First-principles data

LDA run on N4Ti3V2 (space group C2/m, no. 12), (110)-oriented surface, 11.1 Å thick layer finished: calculated band gap = 0.0 eV